Computed values

Within HSE06 on r2SCAN geometries, Mo_Ga-doped α-Ga2O3 (R-3c) at 6.25% Ga-site occupancy (2.6×10^21 cm^-3) (periodic array of neutral dopants, at the undoped r2SCAN lattice, no spin-orbit coupling) (remark: not checked against measurements) is found to have a computed average majority-spin Mo d-level energy in the gap above the valence-band edge of 2.78 eV, a computed low-energy edge of the majority-spin molybdenum d level in the forbidden gap, referenced to the valence band top of 2.72 eV, a computed E_top of the majority-spin Mo d gap level − E_VBM of 2.91 eV, an occupation of the majority-spin Mo d level in the band gap of 100 % and a Mo weight of the majority-spin Mo d level in the band gap of 78 %.